Simulation summary

[r2SCAN] CoCuP in F-43m, at the lattice parameters of CoCuAs: mean distance to the nearest neighbour = 2.375 Å, mean distance from the P site to its 8 nearest neighbours = 2.375 Å
[PBEsol] Sc3Fe2Ru6Ni in R-3m, on the lattice of Sc3Fe2Co6Ni: mean distance to the nearest neighbour = 2.457 Å, mean distance from the Ru site to its 7 nearest neighbours = 2.381 Å
[r2SCAN] ordered Ba0.5Sr0.5Nb2O6 in P2/m, +2.4% (100) biaxial strain, out-of-plane dimension fixed: mean distance to the nearest neighbour = 2.001 Å, shortest distance from Nb to its first shell of neighbours = 1.875 Å, longest distance from Nb to its first shell of neighbours = 2.240 Å
[r2SCAN] Ni7AlGe2 in I4/mmm, +1.5% (001) biaxial strain, out-of-plane dimension fixed: mean distance to the nearest neighbour = 2.379 Å, shortest distance from Al to its first shell of neighbours = 2.497 Å, longest distance from Al to its first shell of neighbours = 2.646 Å
[r2SCAN] Hf2MoAs6 in C222, at the lattice parameters of Nb2MoAs6: mean distance to the nearest neighbour = 2.719 Å, mean distance from the Hf site to its 12 nearest neighbours = 2.945 Å
[HSE06] wurtzite gallium(III) phosphide in P6_3mc, strained +3% in shear between [1-100] and [0001]: mean distance to the nearest neighbour = 2.354 Å, shortest distance from Ga to its first shell of neighbours = 2.353 Å, longest distance from Ga to its first shell of neighbours = 2.372 Å
[r2SCAN] Nb7Cu in I4/mmm, +5.4% shear strain between [001] and [100]: mean distance to the nearest neighbour = 2.739 Å, shortest distance from Cu to its first shell of neighbours = 2.763 Å, longest distance from Cu to its first shell of neighbours = 2.865 Å
[r2SCAN] TiRhCoTl in I-4m2, at the lattice parameters of TiRhCoCd: mean distance to the nearest neighbour = 2.654 Å, mean distance from the Tl site to its 8 nearest neighbours = 2.654 Å
[r2SCAN] PtIrNi in P3m1, at the lattice parameters of PtCoNi: mean distance to the nearest neighbour = 2.514 Å, mean distance from the Ir site to its 12 nearest neighbours = 2.589 Å
[rev-vdW-DF2] MnCr2O8 in P-3, uud spin arrangement: mean distance to the nearest neighbour = 1.667 Å
[PBEsol] Ba2CuAuAs2 in C2/m, strained +1.5% in shear between [010] and [100]: mean distance to the nearest neighbour = 2.783 Å, shortest distance from As to its first shell of neighbours = 2.443 Å, longest distance from As to its first shell of neighbours = 2.623 Å
[r2SCAN] NbNi in P4/mmm, at the lattice parameters of NbPd: mean distance to the nearest neighbour = 2.797 Å, mean distance from the Ni site to its 12 nearest neighbours = 2.835 Å
[PBEsol] Mn5Co6Si in Immm, +4.5% (001) biaxial strain, out-of-plane dimension fixed: mean distance to the nearest neighbour = 2.450 Å, shortest distance from Si to its first shell of neighbours = 2.439 Å, longest distance from Si to its first shell of neighbours = 2.521 Å
[r2SCAN] monoclinic barium bismuth oxide in C2/m, +3% (001) biaxial strain, out-of-plane dimension fixed: mean distance to the nearest neighbour = 2.299 Å, shortest distance from Ba to its first shell of neighbours = 2.739 Å, longest distance from Ba to its first shell of neighbours = 2.902 Å
[HSE06] SrInAlS4 in P4/nbm, at the lattice parameters of SrGaAlS4: mean distance to the nearest neighbour = 2.399 Å, mean distance from the In site to its 4 nearest neighbours = 2.431 Å
[r²SCAN+D3(BJ)] ZrSnSSe3 in Cm, +1.6% (100) biaxial strain, out-of-plane dimension fixed: mean distance to the nearest neighbour = 2.630 Å, shortest distance from Sn to its first shell of neighbours = 2.637 Å, longest distance from Sn to its first shell of neighbours = 2.791 Å
[r2SCAN] gallia in Cmcm, at the lattice parameters of Al2O3: mean distance to the nearest neighbour = 1.904 Å, mean distance from the Ga site to its 6 nearest neighbours = 1.949 Å
[PBEsol] CoPtAuAgSn4 in Cm, at the lattice parameters of CoNiAuAgSn4: mean distance to the nearest neighbour = 2.589 Å, mean distance from the Pt site to its 8 nearest neighbours = 2.684 Å
[HSE06+D3] C7H9NO2Se in P1, under uniaxial strain of +2.4% in the [001] direction, other dimensions fixed: mean distance to the nearest neighbour = 1.187 Å, shortest distance from N to its first shell of neighbours = 1.022 Å, longest distance from N to its first shell of neighbours = 1.026 Å
[r2SCAN] B19 WIr in Pmma, +1.12% shear strain between [001] and [100]: mean distance to the nearest neighbour = 2.717 Å, shortest distance from W to its first shell of neighbours = 2.717 Å, longest distance from W to its first shell of neighbours = 2.804 Å
[PBEsol] RuCo2NiAl4 in P4/mmm, +2.4% (100) biaxial strain, out-of-plane dimension fixed: mean distance to the nearest neighbour = 2.533 Å, shortest distance from Al to its first shell of neighbours = 2.533 Å, longest distance from Al to its first shell of neighbours = 2.535 Å
[r2SCAN] Ruddlesden–Popper SRO327 in I4/mmm, strained +3.6% in shear between [110] and [001]: mean distance to the nearest neighbour = 2.117 Å, shortest distance from O to its first shell of neighbours = 1.969 Å, longest distance from O to its first shell of neighbours = 1.992 Å
[r2SCAN] CoTaMo4 in Cmmm, on the lattice of TiTaMo4: mean distance to the nearest neighbour = 2.731 Å, mean distance from the Co site to its 8 nearest neighbours = 2.773 Å
[r2SCAN] MgLaYO4 in Aem2, at the lattice parameters of MgLaScO4: mean distance to the nearest neighbour = 2.074 Å, mean distance from the Y site to its 4 nearest neighbours = 2.287 Å